DFT results

At the DFT (r2SCAN) level, the intermetallic Sc$_{5}$MgCu$_{4}$ (120) surface (space group P4/m) shows a work function of 3.3 eV. At the r²SCAN+rVV10 level, Cu1 H1 Si1 Sr2 (space group P6$_{3}$/mmc) shows a volume of 22 Å³ per atom. According to DFT (r2SCAN), the rhodium palladium silicide RhPd$_{3}$Si$_{2}$ (space group Pn$\bar{3}$m) has a density of 8.86 g/cm³, an energy above competing phases of -5 meV/atom, a cohesive energy of 5.24 eV/atom and a states at Fermi level of 0.18 per eV per atom. At the DFT (r2SCAN) level, the titanium ruthenium germanide Ti$_{8}$Ru$_{13}$Ge$_{7}$ (space group R3m) shows an energy of formation of -0.7 eV per atom. According to DFT (r2SCAN), a (10$\bar{1}$0) slab of lithium zirconium oxide LiZr$_{2}$O$_{3}$ (space group P6$_{3}$/mcm) has a surface energy of 1.8 J/m². According to a hydrogen-like model (on r²SCAN's band mass), an interstitial hydrogen atom (H$_{i}$) in barium niobium oxide BaNb$_{8}$O$_{14}$ (space group Pbam) (remark: a hydrogen-like estimate) has a defect's donor level, below the conduction-band bottom of 0.02 eV and a defect's deepest level, from the nearer band edge of 0.02 eV. At the hybrid DFT (HSE06) level, CsAgPt3Se4 (space group P6/mmm) shows a theoretical least direct gap of 1.54 eV. According to HSEsol, B2 Be2 O5 (space group P2$_{1}$) has a volume of 7 Å³ per atom. According to DFT (r2SCAN), intermetallic Ir$_{2}$Cu$_{2}$Zn$_{3}$ (space group Ibam) has a density of 12.51 g/cm³, an energy above competing phases of 187 meV/atom, a cohesive energy of 3.79 eV/atom and a states at Fermi level of 0.32 per eV per atom. According to r²SCAN+D4, I7 Sc6 Ta1 Te7 (space group P$\bar{3}$) has a density of 5.28 g/cm³ and an energy above competing phases of 100 meV/atom. At the r²SCAN+rVV10 level, NaLi10Ca4NbSi4S20 (space group C2) shows a density of 2.33 g/cm³, an energy above competing phases of 24 meV/atom and a cohesive energy of 4.32 eV/atom. According to DFT (r2SCAN), a (111) slab of lithium gadolinium nitride Li$_{3}$GdN$_{2}$ (space group Ia$\bar{3}$) has an ionization potential of 2.3 eV. According to DFT (r2SCAN), the zirconium aluminum germanide ZrAl$_{2}$Ge (space group I4/mmm) has a volume of 17 Å³ per atom. At the r²SCAN+rVV10 level, the barium hafnium nitride BaHf$_{9}$N$_{12}$ (space group C2/m) shows a volume of 14 Å³ per atom. At the DFT (r2SCAN) level, intermetallic ScNi$_{3}$Al$_{2}$ (space group P$\bar{3}$m1) shows a net moment of 0.0 μB per atom. According to the study of a defect (r²SCAN+rVV10, against HSE06's band edges), interstitial H in LiCaAs (space group P-62m) has a defect's formation energy in mid-gap, under the growth that favours it of 1.21 eV. At the DFT (r2SCAN) level, the (150) surface of Sc2HfN3 (space group Immm) shows a work function of 1.8 eV. At the HSEsol level, RaCd18Zn17Se35S (space group Cm) shows an energy of formation of -0.8 eV per atom. At the r²SCANh level, Ga16BiAs15 (space group P-4m2) shows a net moment of 0.0 μB per atom. At the DFT (r2SCAN) level, Ca4HfC9 (space group Im-3m) shows a bulk modulus of 128 GPa. According to r²SCAN, against HSE06's band edges, Na on Ca's site in Ca3B2N4 (space group I213) has a defect's acceptor level, above the valence-band top of 1.48 eV and a defect's deepest level, from the nearer band edge of 1.48 eV. At the r²SCAN+rVV10 level, LaEu2 (space group R-3m) shows a bulk modulus of 17 GPa. According to the study of adsorption in BEEF-vdW (on RPBE's structures), the La2 Sb2 Se3 Sr1 (001) surface (space group P4/nmm) (slab: large) has a spread of the adsorption energy of O over BEEF-vdW's ensemble of 0.34 eV. At the r²SCAN+D4 level, platinum dibismuthide (space group P31m) shows a density of 12.97 g/cm³ and a states at Fermi level of 0.311 per eV per atom. Experimentally, PtBi2 (pyrite, Pa-3) has a density of 13.526 g/cm³ (298 K).